[DFT (r2SCAN)] Cu2InAlSe3S in P1, (01-1) surface: specific surface energy = 0.5 J m⁻²
[r2SCAN+rVV10] Cd4Te2SeS in #121, (102) face: specific surface energy = 0.4 J m⁻²
[DFT (r2SCAN)] MgCdS2 (magnesium cadmium sulfide) in #115, (112) face: specific surface energy = 0.6 J m⁻²
[r2SCAN+rVV10] bromine pentafluoride (BrF5) in #36, (010) face: specific surface energy = 0.1 J m⁻²
[r2SCAN+rVV10] HgCd3Te4 in I-42m, (001) surface: specific surface energy = 0.4 J m⁻²
[r2SCAN+rVV10] C8N2F4 in #5, (001) face: specific surface energy = 0.0 J m⁻²
[r2SCAN+rVV10] LuWN2 (lutetium tungsten nitride) in #2, (02-1) face (remark: perhaps lowered by a distortion): specific surface energy = 1.7 J m⁻²
[r2SCAN+U] LiNiAsO4 in #74, (121) face: specific surface energy = 1.2 J m⁻²
[r2SCAN+rVV10] Ba-Cu-In compound Ba8CuIn2 in #12, (401) face: specific surface energy = 0.5 J m⁻²
[DFT (r2SCAN)] La2Fe2S5 in Cmc21, (001) surface (remark: may be polar): specific surface energy = 0.8 J m⁻²
[r2SCAN+rVV10] MgZn3Te4 (magnesium zinc telluride) in #215, (110) face: specific surface energy = 0.4 J m⁻²
[DFT (r2SCAN)] HfGe in Pnma, (210) surface: specific surface energy = 1.2 J m⁻²